Computed values

formula; case; theory; remark; thermodynamic threshold energy at 0 K [eV]
the gas-phase ion-pair formation e⁻ + ReOBr → ReO⁺ + Br⁻ + e⁻; -; PBE0-D3(BJ)//ωB97X-D3(BJ); "not checked against measurements; a ground state's spin is unsure"; 9.28
gas-phase dissociative electron attachment e⁻ + c-C4H2F6 → C4HF6⁻ (SMILES FC1(F)[CH]C(F)(F)C1(F)F) + H; parent molecule: 1,1,2,2,3,3-hexafluorocyclobutane; PBE0-D3(BJ)//ωB97X-D3(BJ); not checked against measurements; 1.27